{"formula": "Hf2Si2PBr", "sg": "P4mm", "case": "on the lattice of Hf2Si2PCl", "xc": "PBE", "bulk modulus [GPa]": 135}
{"formula": "AlNaCs₂F₆", "sg": "Fm3̄m", "case": "on the lattice of Cs2NaFeF6", "xc": "LDA", "bulk modulus [GPa]": 44}
{"formula": "fcc Fe", "sg": "Fm3̄m", "measured": "bulk modulus = 127 GPa (fcc, zero-pressure value from linear pressure fit, synchrotron X-ray diffraction)", "xc": "MACE-MPA-0 (machine-learned potential)", "remark": "not the ground state", "bulk modulus [GPa]": 63}
{"formula": "Ta₂LiKO₆", "sg": "Pmm2", "xc": "SevenNet-0+D3(BJ) (machine-learned potential)", "bulk modulus [GPa]": 164}
{"formula": "ordered In₀.₅Al₀.₅N", "sg": "P3m1", "xc": "PET-OMAD-S (machine-learned potential)", "bulk modulus [GPa]": 159}
{"formula": "Mg₃SeTe₂", "sg": "P3m1", "xc": "PBE", "bulk modulus [GPa]": 37}
{"formula": "Zn₂CdMg₃O₆", "sg": "P3m1", "xc": "PBE", "bulk modulus [GPa]": 113}
{"formula": "Al2B3Sb5", "sg": "R3m", "xc": "PET-OMat-S (machine-learned potential)", "bulk modulus [GPa]": 66}
{"formula": "wurtzite Si₀.₅Ge₀.₅", "xc": "PET-OMat-S (machine-learned potential)", "bulk modulus [GPa]": 72}
{"formula": "ZrSnS4", "sg": "P-3m1", "case": "on the lattice of TiSnS4", "xc": "PBE+D3(BJ)", "bulk modulus [GPa]": 56}
{"formula": "ordered CdS₀.₅Se₀.₅", "sg": "P3m1", "xc": "PBE", "bulk modulus [GPa]": 48}
{"formula": "MoNi", "sg": "P4/mmm", "xc": "PET-OMat-S (machine-learned potential)", "bulk modulus [GPa]": 229}
{"formula": "ScLuTe₂", "sg": "R3̄m", "xc": "SevenNet-0 (machine-learned potential)", "bulk modulus [GPa]": 57}
{"formula": "Pd", "measured": "bulk modulus = 181 GPa (fcc)", "xc": "PBEsol", "bulk modulus [GPa]": 206}
{"formula": "Sn₆C₅", "sg": "C2/m", "xc": "PET-OMat-S (machine-learned potential)", "bulk modulus [GPa]": 90}
{"formula": "GaTiLa₂O₆", "sg": "P4/mmm", "xc": "MACE-MPA-0 (machine-learned potential)", "bulk modulus [GPa]": 195}